Computed values

Calculations on CsKCN2 [Cm] with r2SCAN meta-GGA yield a nearest neighbours (C–N) of 1.23 Å, a nearest neighbours (K–N) of 2.79 Å and a nearest neighbours (Cs–N) of 3.02 Å.
With r2SCAN meta-GGA, we obtain for ThMo2Si2C [P4/mmm] a nearest neighbours (Mo–C) of 2.12 Å, a nearest neighbours (Si–Si) of 2.37 Å and a nearest neighbours (Th–C) of 2.68 Å.
Calculations on θ-Ni2Si with r2SCAN meta-GGA yield a nearest neighbours (Ni–Si) of 2.23 Å and a nearest neighbours (Ni–Ni) of 2.46 Å.
Calculations on La3Ni8In [R3m] with r2SCAN meta-GGA yield a nearest neighbours (Ni–Ni) of 2.50 Å, a nearest neighbours (La–Ni) of 2.91 Å and a nearest neighbours (Ni–In) of 2.91 Å.
With r2SCAN+rVV10, we obtain for KAcAu2As2 [P-3m1] a nearest neighbours (Au–As) of 2.60 Å, a nearest neighbours (Ac–As) of 3.30 Å and a nearest neighbours (K–Au) of 3.49 Å.
Calculations on MnHCl3 [P-1] with r2SCAN+U+rVV10 yield a nearest neighbours (H–Cl) of 1.33 Å and a nearest neighbours (Mn–Cl) of 2.47 Å.
With r2SCAN+U, we obtain for MgFe4(PO4)4 [P-1] a nearest neighbours (P–O) of 1.50 Å, a nearest neighbours (Fe–O) of 1.91 Å and a nearest neighbours (Mg–O) of 2.06 Å.
With r2SCAN meta-GGA, we obtain for Na2ThUN4 [P2/m] a nearest neighbours (U–N) of 2.11 Å, a nearest neighbours (Th–N) of 2.42 Å and a nearest neighbours (Na–N) of 2.63 Å.
With r2SCAN meta-GGA, we obtain for MgZr2Zn2 [P4/mbm] a nearest neighbours (Zn–Zn) of 2.60 Å, a nearest neighbours (Zr–Zn) of 2.75 Å and a nearest neighbours (Mg–Zn) of 2.93 Å.
With r2SCAN meta-GGA, we obtain for ScZnSn [P63/mmc] a nearest neighbours (Zn–Sn) of 2.63 Å and a nearest neighbours (Sc–Zn) of 3.11 Å.
Calculations on In2TeO6 [P42/mnm] with r2SCAN meta-GGA yield a nearest neighbours (Te–O) of 1.93 Å and a nearest neighbours (In–O) of 2.14 Å.
Calculations on Mg5O4(OH)2 [P-3m1] with r2SCAN+rVV10 yield a nearest neighbours (O–H) of 0.96 Å and a nearest neighbours (Mg–O) of 2.03 Å.
Calculations on La2ZnTiO6 [P21/c] with r2SCAN meta-GGA yield a nearest neighbours (Ti–O) of 1.96 Å, a nearest neighbours (Zn–O) of 2.09 Å and a nearest neighbours (La–O) of 2.40 Å.
With r2SCAN meta-GGA, we obtain for Fe5Ni6Pd [Cmmm] a nearest neighbours (Fe–Ni) of 2.47 Å and a nearest neighbours (Fe–Pd) of 2.55 Å.
With r2SCAN meta-GGA, we obtain for Sc4Ru2ZnSn [R-3m] a nearest neighbours (Sc–Zn) of 2.76 Å, a nearest neighbours (Sc–Ru) of 2.79 Å and a nearest neighbours (Sc–Sn) of 2.90 Å.
Calculations on Rh3SnH [Pm-3m] with r2SCAN meta-GGA yield a nearest neighbours (Rh–H) of 1.98 Å and a nearest neighbours (Rh–Sn) of 2.81 Å.
With r2SCAN+rVV10, we obtain for C8H16N4S2 [P-1] a nearest neighbours (H–N) of 1.02 Å, a nearest neighbours (C–H) of 1.09 Å, a nearest neighbours (C–N) of 1.31 Å and a nearest neighbours (C–S) of 1.67 Å.
With r2SCAN meta-GGA, we obtain for Co4Ga3Sn [R-3m] a nearest neighbours (Co–Ga) of 2.45 Å and a nearest neighbours (Co–Sn) of 2.57 Å.
Calculations on NaLi2Fe(CO3)(PO4) [P21] with r2SCAN+U yield a nearest neighbours (C–O) of 1.28 Å, a nearest neighbours (P–O) of 1.52 Å, a nearest neighbours (Li–O) of 1.89 Å, a nearest neighbours (Fe–O) of 2.06 Å and a nearest neighbours (Na–O) of 2.31 Å.
With r2SCAN+rVV10, we obtain for C6H6O5S [P21/c] a nearest neighbours (H–O) of 1.00 Å, a nearest neighbours (C–H) of 1.08 Å, a nearest neighbours (C–O) of 1.22 Å and a nearest neighbours (O–S) of 1.51 Å.
Calculations on Rb2TcI5Br [I4mm] with r2SCAN+rVV10 yield a nearest neighbours (Tc–Br) of 2.53 Å, a nearest neighbours (Tc–I) of 2.72 Å and a nearest neighbours (Rb–I) of 3.92 Å.
Calculations on TiNb6Mo [Cmmm] with r2SCAN meta-GGA yield a nearest neighbours (Nb–Mo) of 2.79 Å, a nearest neighbours (Nb–Nb) of 2.83 Å and a nearest neighbours (Ti–Nb) of 2.84 Å.
Calculations on Rb2HgPtBr6 [Fm-3m] with r2SCAN+rVV10 yield a nearest neighbours (Pt–Br) of 2.53 Å, a nearest neighbours (Hg–Br) of 2.88 Å and a nearest neighbours (Rb–Br) of 3.83 Å.
With r2SCAN meta-GGA, we obtain for SrRuGa4 [Pmma] a nearest neighbours (Ru–Ga) of 2.37 Å and a nearest neighbours (Sr–Ga) of 3.19 Å.